Computed values

When the Re–vacancy pair (V_{Rh}–Re_{Rh}) in cubic Rh [#225] (at the energy minimum of the migration path) is calculated with RPBE (remark: a rival form or path lies close; the same calculation in PBEsol missed its lab check), the relaxation volume ΔV_rel is -4.4 Å3.

We ran HSE06 hybrid DFT on the vacancy-W pair (V_{In}–W_{In}) in monoclinic InGaZnO4 [#10] (ordered cation arrangement, most stable geometry at each charge q) (remark: not checked against measurements) and found that its charge-state +1 relaxation volume, Fermi level pinned to the valence band edge is 3.0 Å3 and its ΔV_rel (q = +1, EF = EC) is 6.7 Å3.

When a substitutional Bi dopant in Si-I (charge-state-specific ground-state geometry) is calculated with HSE06 hybrid DFT, the charge-state +1 relaxation volume, Fermi level pinned to the valence band edge is 15.3 Å3, the ΔV_rel (q = +1, EF = EC) is 12.5 Å3, the gradient of formation energy against tensile biaxial strain, (001) plane, charge +1, p-type limit (EF at VBM) is -118 meV/% and the strain coefficient of the formation energy for uniaxial stress along [110], tension positive, charge state q = +1, EF = VBM is -55 meV/%.

We ran HSE06 hybrid DFT on Al on Mg's site next to interstitial H in MgO [Fm-3m] (in its lowest form at each charge) (remark: not checked against measurements) and found that its relaxation volume ΔV_rel of the 0 charge state is 6.8 Å3, its minimum dE_f/dε over defect orientations for biaxial tensile strain in the (001) plane, charge state 0 is -127 meV/%, its (dE_f/dε_∥)_max over orientations, (001) biaxial strain, tension positive, q = 0 is -35 meV/%, its dE_f/dε for uniaxial stress ∥ [110] (ε > 0 in tension, q = 0, min. over orientations) is -77 meV/% and its highest slope of formation energy vs. tensile strain among defect orientations, uniaxial stress along [110], charge 0 is -12 meV/%.

When a B interstitial defect in zincblende GaAs [#216] (at the energy minimum of the migration path) is calculated with r2SCAN meta-GGA (remark: a rival form or path lies close; this method missed its lab check), the charge-state +1 relaxation volume, Fermi level pinned to the valence band edge is 19.1 Å3 and the ΔV_rel (q = +1, EF = EC) is 36.8 Å3.

We ran r2SCAN meta-GGA on a Cl interstitial defect in cubic Al3Sc [#221] (a further low-energy site, Cl surrounded by 3 Al and 1 Sc, offset 1.67 Å from the closest undisplaced Al position) (remark: rough, from a coarse k-mesh) and found that its relaxation volume ΔV_rel is 31.7 Å3.

We ran r2SCAN meta-GGA on substitutional Se on the Si site in zincblende Si0.5Ge0.5 (ordered phase of the alloy, minimum-energy defect configuration at each q) (remark: not checked against measurements) and found that its charge-state +2 relaxation volume, Fermi level pinned to the valence band edge is 10.1 Å3, its ΔV_rel (q = +2, EF = EC) is 4.5 Å3, its gradient of formation energy against tensile biaxial strain, (001) plane, charge +2, p-type limit (EF at VBM) is -69 meV/% and its strain coefficient of the formation energy for uniaxial stress along [110], tension positive, charge state q = +2, EF = VBM is -33 meV/%.

When Sb_P at the ISF on the (111) plane in cubic GaP [#216] (defect charge of 0) is calculated with r²SCAN (VASP), the defect relaxation volume away from the fault, in the bulk-like region is 14.3 Å3.

When Ti on Si's site in CoSi2 [Fm-3m] is calculated with r2SCAN meta-GGA, the relaxation volume V_rel calculated with a supercell of 192 lattice sites is 6.0 Å3, the minimum interatomic distance between the defect atom and Co is 2.35 Å and the Bader charge of the Ti defect atom is 1.43 e.

When an O vacancy in monoclinic ZrO2 [#14] (charge-state-specific ground-state geometry) is calculated with DD-r²SCAN (remark: not checked against measurements), the charge-state +1 relaxation volume, Fermi level pinned to the valence band edge is -1.8 Å3 and the ΔV_rel (q = +1, EF = EC) is -1.4 Å3.

We ran r2SCAN meta-GGA on a Mg interstitial defect in bixbyite Y2O3 (at the energy minimum of the migration path) (remark: a rival form or path lies close; not checked against measurements) and found that its charge-state +2 relaxation volume, Fermi level pinned to the valence band edge is 10.5 Å3 and its ΔV_rel (q = +2, EF = EC) is 19.2 Å3.

When the O-C pair (O_{i}–C_{i}) in 4H-SiC (charge-state-specific ground-state geometry) is calculated with DD-r²SCAN (remark: not checked against measurements), the charge-state +1 relaxation volume, Fermi level pinned to the valence band edge is 18.4 Å3, the ΔV_rel (q = +1, EF = EC) is 18.9 Å3, the gradient of formation energy against tensile biaxial strain, (001) plane, charge +1, p-type limit (EF at VBM) is -290 meV/%, the dE_f/dε for uniaxial stress ∥ [100] (ε > 0 in tension, q = +1, EF = E_VBM, min. over orientations) is -164 meV/% and the max. dE_f/dε over orientations (uniaxial stress ∥ [100], tensile ε > 0, q = +1, EF = E_VBM) is -19 meV/%.

We ran r2SCAN meta-GGA on As on Ga's site in β-Ga2O3 [C2/m] (in its lowest form at each charge) (remark: not checked against measurements) and found that its charge-state +2 relaxation volume, Fermi level pinned to the valence band edge is 1.0 Å3, its ΔV_rel (q = +2, EF = EC) is 15.4 Å3, its gradient of formation energy against tensile biaxial strain, (001) plane, charge +2, p-type limit (EF at VBM) is -14 meV/% and its strain coefficient of the formation energy for uniaxial stress along [100], tension positive, charge state q = +2, EF = VBM is -7 meV/%.

When the In–vacancy pair (V_{Ir}–In_{Ir}) in face-centered cubic Ir (at the energy minimum of the migration path) is calculated with RPBE (remark: the same calculation in PBEsol missed its lab check), the relaxation volume ΔV_rel is -0.1 Å3.

When antisite As on the B sublattice in cubic BAs [#216] (charge-state-specific ground-state geometry) is calculated with r2SCAN meta-GGA (remark: not checked against measurements), the relaxation volume ΔV_rel of the 0 charge state is 18.2 Å3, the strain derivative of the formation energy in charge state 0 under tensile biaxial strain in the (001) plane is -246 meV/% and the formation energy change per unit tensile strain under [110] uniaxial stress, defect charge 0 is -121 meV/%.

We ran DD-r²SCAN on C on N's site next to O on N's site in wurtzite AlN [P63mc] (in its lowest form at each charge) (remark: the pair may not be bound; not checked against measurements) and found that its charge-state +2 relaxation volume, Fermi level pinned to the valence band edge is 4.2 Å3, its ΔV_rel (q = +2, EF = EC) is 18.3 Å3, its gradient of formation energy against tensile biaxial strain, (001) plane, charge +2, p-type limit (EF at VBM) is 74 meV/%, its dE_f/dε for uniaxial stress ∥ [100] (ε > 0 in tension, q = +2, EF = E_VBM, min. over orientations) is 2 meV/% and its max. dE_f/dε over orientations (uniaxial stress ∥ [100], tensile ε > 0, q = +2, EF = E_VBM) is 66 meV/%.

We ran r2SCAN meta-GGA on Al on Hf's site next to N on O's site in HfZrO4 [Pc] (an ordered alloy, in its lowest form at each charge) (remark: the pair may not be bound; not checked against measurements) and found that its charge-state -2 relaxation volume, Fermi level pinned to the valence band edge is 0.6 Å3, its ΔV_rel (q = -2, EF = EC) is -3.6 Å3, its gradient of formation energy against tensile biaxial strain, (001) plane, charge -2, p-type limit (EF at VBM) is 43 meV/% and its strain coefficient of the formation energy for uniaxial stress along [100], tension positive, charge state q = -2, EF = VBM is 46 meV/%.

When substitutional Cr on the Al site in α-Al2O3 (charge-state-specific ground-state geometry) is calculated with HSE06 hybrid DFT (remark: not checked against measurements), the charge-state -1 relaxation volume, Fermi level pinned to the valence band edge is 7.8 Å3 and the ΔV_rel (q = -1, EF = EC) is -0.5 Å3.

When interstitial Pt in wurtzite GaN [P63mc] (in its lowest form at each charge) is calculated with r2SCAN meta-GGA (remark: not checked against measurements), the charge-state +1 relaxation volume, Fermi level pinned to the valence band edge is 23.5 Å3, the ΔV_rel (q = +1, EF = EC) is 29.2 Å3, the gradient of formation energy against tensile biaxial strain, (001) plane, charge +1, p-type limit (EF at VBM) is -478 meV/%, the dE_f/dε for uniaxial stress ∥ [100] (ε > 0 in tension, q = +1, EF = E_VBM, min. over orientations) is -187 meV/% and the max. dE_f/dε over orientations (uniaxial stress ∥ [100], tensile ε > 0, q = +1, EF = E_VBM) is -109 meV/%.

When substitutional Cl on the Al site in monoclinic Al8Mo3 [#12] (the 4i Al position, closest neighbor Al at 2.65 Å, β = 101°) is calculated with r2SCAN meta-GGA, the relaxation volume V_rel calculated with a supercell of 220 lattice sites is 6.3 Å3, the minimum interatomic distance between the defect atom and Al is 2.41 Å and the displacement of the Cl defect atom from its site center is 0.62 Å.

We ran r2SCAN meta-GGA on As on Ge's site next to P on Ge's site in diamond-cubic Ge [Fd-3m] (in its lowest form at each charge) (remark: the pair may not be bound) and found that its charge-state +1 relaxation volume, Fermi level pinned to the valence band edge is 2.7 Å3, its ΔV_rel (q = +1, EF = EC) is 10.2 Å3, its gradient of formation energy against tensile biaxial strain, (001) plane, charge +1, p-type limit (EF at VBM) is -16 meV/%, its dE_f/dε for uniaxial stress ∥ [110] (ε > 0 in tension, q = +1, EF = E_VBM, min. over orientations) is -39 meV/% and its max. dE_f/dε over orientations (uniaxial stress ∥ [110], tensile ε > 0, q = +1, EF = E_VBM) is 24 meV/%.

When substitutional Ni on the In site in c-In2O3 (charge-state-specific ground-state geometry) is calculated with HSE06 hybrid DFT (remark: not checked against measurements), the relaxation volume ΔV_rel of the 0 charge state is -9.7 Å3.

We ran r2SCAN meta-GGA on substitutional Cr on the Si site in beta-Si3N4 (charge-state-specific ground-state geometry) (remark: not checked against measurements) and found that its charge-state -2 relaxation volume, Fermi level pinned to the valence band edge is 11.4 Å3 and its ΔV_rel (q = -2, EF = EC) is 6.7 Å3.

We ran DFT (PBEsol) on a substitutional Li dopant in cubic W [#229] (remark: this method missed its lab check) and found that its relaxation volume ΔV_rel is -3.0 Å3, its strain derivative of the formation energy under tensile biaxial strain in the (110) plane is 70 meV/% and its formation energy change per unit tensile strain under [100] uniaxial stress is 27 meV/%.